Simulation summary

crystal & case & method & remark & mean anion displacement relative to the cations [Å] & Z* of an anion averaged over its travel [e] \\
\hline
polar orthorhombic (Pca21) HfO2 with Sc on 6.25% of the cation sites and H on 3.12% of the anion sites & stress-free, one quasi-random Hf30Sc2O62H2 cell, uniform polarization reversal through the tetragonal structure & r²SCAN+rVV10 & - & 0.564 & -1.88 \\
polar orthorhombic Pca21 phase of Hf$_{0.5}$Zr$_{0.5}$O$_2$ codoped with nitrogen on 3.12% and fluorine on 3.12% of the anion sites & zero stress, one Hf$_{16}$Zr$_{16}$O$_{60}$N$_2$F$_2$ SQS supercell, coherent switching path through the t-phase & r²SCAN+rVV10 & - & 0.563 & -1.89 \\
polar Pca2₁ phase of HfO$_2$ with 3.12 cat.% Ba and 6.25 cat.% Ta & zero stress, one Hf$_{29}$Ta$_2$BaO$_{64}$ SQS supercell, coherent switching path through the t-phase & r²SCAN+rVV10 & - & 0.579 & -1.95 \\
polar orthorhombic (Pca21) HfO2 with Ti on 12.5% of the cation sites & (001) film at 0% biaxial strain, one quasi-random Hf28Ti4O64 cell, uniform polarization reversal through the tetragonal structure & r²SCAN+rVV10 & - & 0.564 & -1.96 \\
polar orthorhombic (Pca21) Hf0.5Zr0.5O2 with La on 6.25% of the cation sites and H on 3.12% of the anion sites & stress-free, one quasi-random Hf15Zr15La2O62H2 cell, uniform polarization reversal with oxygen crossing the cation planes, through Pbcm & r²SCAN+rVV10 & - & 0.712 & -1.96 \\
polar Pca2₁ phase of ZrO$_2$ with 6.25 cat.% Y and 3.12 cat.% W & zero stress, single Zr$_{29}$Y$_2$WO$_{64}$ SQS, homogeneous polarization switching via Pbcm, O ions crossing the cation planes & r²SCAN+rVV10 & - & 0.704 & -2.02 \\
polar Pca2₁ phase of Hf$_{0.5}$Zr$_{0.5}$O$_2$ with 3.12 cat.% Sc and 3.12 cat.% P & zero stress, single Hf$_{15}$Zr$_{15}$ScPO$_{64}$ SQS, homogeneous polarization switching via Pbcm, O ions crossing the cation planes & r²SCAN+rVV10 & - & 0.757 & -2.06 \\
polar o-HfO$_2$ with 6.25% of the cations replaced by Gd and 1.56% of the O sites left vacant as compensation & (001) thin film, in-plane biaxial strain +3%, one Hf$_{30}$Gd$_2$O$_{63}$ quasirandom supercell, homogeneous ferroelectric switching along the Pbcm path in which O²⁻ penetrates the cation planes & r²SCAN+rVV10 & - & 0.768 & -2.11 \\
polar o-Hf$_{0.5}$Zr$_{0.5}$O$_2$ with 6.25% of the cations replaced by Li and 4.69% of the O sites left vacant as compensation & zero stress, single Hf$_{15}$Zr$_{15}$Li$_2$O$_{61}$ SQS, homogeneous polarization switching via Pbcm, O ions crossing the cation planes & r²SCAN+rVV10 & the polar phase is strongly distorted & 0.828 & -1.89 \\
wurtzite AlN co-doped with Zn (16.7% of cation sites) and Hf (16.7% of cation sites) & Al$_{32}$Zn$_8$Hf$_8$N$_{48}$ SQS (one configuration), (0001) film strained biaxially by 0%, homogeneous +P to -P or reverse switching through the layered hexagonal structure & r²SCAN+rVV10 & - & 1.144 & -2.97 \\
wurtzite GaN co-doped with Mg (6.25% of cation sites) and Mo (2.08% of cation sites) & zero stress, single Ga$_{44}$Mg$_3$MoN$_{48}$ SQS, homogeneous polarization switching via the nonpolar h-BN-like phase & r²SCAN+rVV10 & - & 1.268 & -2.99 \\
polar o-Hf$_{0.75}$Zr$_{0.25}$O$_2$ with 3.12% of the cations replaced by Mg and 1.56% of the O sites left vacant as compensation & stress-free, one SQS (Hf$_{23}$Zr$_8$MgO$_{63}$), homogeneous switching, polar layers become spacers and spacers become polar & r²SCAN+rVV10 & - & 0.548 & -1.95 \\
Pca21-phase Hf$_{0.5}$Zr$_{0.5}$O$_2$ with magnesium on 3.12% of its cation sites, 1.56% of its O sites vacant to compensate and a further 1.56% vacant without compensation & zero stress, single Zr$_{16}$Hf$_{15}$MgO$_{62}$ SQS, homogeneous polarization switching via Pbcm, O ions crossing the cation planes & r²SCAN+rVV10 & - & 0.714 & -2.00 \\